SrMnSi$_{2}$ (I4/mmm, No. 139), under an applied pressure of 8 GPa by DFT (PBE) → net magnetic moment 0.45 μB per atom
Li2PbTiO4 (I-4m2), at 2 GPa by LDA+U → hole mass (harmonic mean over directions) 0.628 m_e
WAsI (Pm, No. 6), -1.5% equibiaxial strain in (001) by r²SCAN+rVV10 → calculated band gap 0.00 eV
HfZrN$_{2}$ (Cm, No. 8) by DFT (PBE) → density 10.38 g/cm³, mean distance to the nearest neighbour 2.262 Å, lattice constant a 11.19 Å, lattice constant b 6.462 Å, lattice constant c 5.587 Å, β of the conventional cell 109.5 °